zinc blende gallium monophosphide, pair made of Si substituting for Ga and O substituting for P, charge +1, spin 1/2, about Cs symmetry / r2SCAN on HSE06 geometries (remark: this charge is never the stable one) / integrated spin density summed over all Ga sites 0.62 electrons / integrated spin density summed over all O sites 0.08 electrons / integrated spin density summed over all P sites 0.28 electrons / integrated spin density summed over all Si sites 0.02 electrons
wurtzite gallium mononitride, Re substituting for Ga, charge +2, spin 1, about C3v symmetry / r2SCAN on HSE06 geometries / integrated spin density summed over all Ga sites 0.19 electrons / integrated spin density summed over all N sites 0.49 electrons / integrated spin density summed over all Re sites 1.32 electrons